Calculated properties

Formula, Case, Method, Remark, Result
bare Ru(0001), "inhibitor layer of 2,2,6,6-tetramethyl-3,5-heptanedione (enol) (bound by Hthd → C11H19O2* + ½ H2), 1.57 nm² cell", optB88-vdW//r2SCAN+rVV10, r2SCAN+rVV10 missed its lab check on layers' densities and losses, "θ_sat, until sites run out or further molecules gain over 2.0 eV less than the first 1.9 molecules per nm²"
amorphous Al2O3 with 7.2 OH per nm², "inhibitor layer of 1-hexyne (bound by BuCCH + H* → C6H11*), 1.11 nm² cell", rev-vdW-DF2//r2SCAN+rVV10, r2SCAN+rVV10 missed its lab check on layers' densities and losses; one patch of a glass that a learned potential made; sensitive to the site; the slab has a lower form; this layer may not form, "θ_sat, until sites run out or further molecules gain over 0.6 eV less than the first 3.6 molecules per nm²"
bare molybdenum(110), "inhibitor layer of methanesulfonic acid (bound by MeSO3H → CH3SO3* + ½ H2), A = 1.54 nm² per cell", RPBE//r2SCAN+rVV10, r2SCAN+rVV10 missed its lab check on layers' densities and losses, "θ_sat, until sites run out or further molecules gain over 2.0 eV less than the first 5.9 molecules per nm²"
a-HfO₂ (6.7 OH/nm²), "inhibitor layer of hexamethyldisilazane (bound by SiMe3(NHSiMe3) + H* → SiC3H9* + SiC3H11N), A = 1.19 nm² per cell", HSE06-D3(BJ)//r2SCAN+rVV10, r2SCAN+rVV10 missed its lab check on layers' densities and losses; one patch of a glass that a learned potential made; this layer may not form, "θ_sat, until sites run out or further molecules gain over 0.5 eV less than the first 2.5 molecules per nm²"
a-SiO₂ (4.1 OH/nm²), "inhibitor layer of 1,3-dimethylimidazol-2-ylidene (bound by IMe + H* → C5H9N2*), A = 1.45 nm² per cell", rev-vdW-DF2//r2SCAN+rVV10, r2SCAN+rVV10 missed its lab check on layers' densities and losses; one more molecule would fit; one patch of a glass that a learned potential made; the slab has a lower form, "θ_sat, until sites run out or further molecules gain over 0.6 eV less than the first 0.7 molecules per nm²"
bare copper(111), "inhibitor layer of chlorotrimethylsilane (bound by SiMe3Cl → SiC3H9* + Cl*), A = 1.48 nm² per cell", RPBE//r2SCAN+rVV10, r2SCAN+rVV10 missed its lab check on layers' densities and losses; this layer may not form, "θ_sat, until sites run out or further molecules gain over 0.5 eV less than the first 2.0 molecules per nm²"
bare tungsten(110), "inhibitor layer of methoxytrimethylsilane (bound by SiMe3(OMe) → SiC4H11O* + ½ H2), A = 1.48 nm² per cell", optB88-vdW//r2SCAN+rVV10, r2SCAN+rVV10 missed its lab check on layers' densities and losses; a molecule has in effect broken, "θ_sat, until sites run out or further molecules gain over 0.9 eV less than the first 2.7 molecules per nm²"
clean (100) surface of TiN, "inhibitor layer of trimethoxy(phenyl)silane (bound by SiPh(OMe)3 → SiC8H11O2* + CH3O*), A = 1.78 nm² per cell", RPBE//r2SCAN+rVV10, r2SCAN+rVV10 missed its lab check on layers' densities and losses; the full layer's count is a toss-up, "θ_sat, until sites run out or further molecules gain over 0.5 eV less than the first 1.7 molecules per nm²"
a-Si₃N₄ with an areal density of 4.3 per nm² for NH₂ and 4.3 per nm² for NH, "inhibitor layer of pinacolborane (bound by HBpin + H* → BC6H12O2* + H2), A = 1.16 nm² per cell", r2SCAN+rVV10, this method missed its lab check on layers' densities and losses; one patch of a glass that a learned potential made; the slab has a lower form, "θ_sat, until sites run out or further molecules gain over 0.5 eV less than the first 1.7 molecules per nm²"
"amorphous Si₂N₂O (1.7 NH₂/nm², 3.4 OH/nm², 3.4 NH/nm²)", "inhibitor layer of butanethiol (bound by BuSH + NH2* → C4H9S* + NH3), A = 1.18 nm² per cell", r2SCAN+rVV10, this method missed its lab check on layers' densities and losses; another form might fill its gaps; one patch of a glass that a learned potential made; the slab has a lower form; this layer may not form, "θ_sat, until sites run out or further molecules gain over 0.6 eV less than the first 1.7 molecules per nm²"
amorphous WO3 with 4.1 OH per nm² (a model of tungsten's native oxide), "inhibitor layer of acetylacetone (enol) (bound by Hacac → C5H7O2* + H*), 1.46 nm² cell", r2SCAN+rVV10, this method missed its lab check on layers' densities and losses; one more molecule would fit; one patch of a glass that a learned potential made; this layer may not form, "θ_sat, until sites run out or further molecules gain over 0.5 eV less than the first 0.7 molecules per nm²"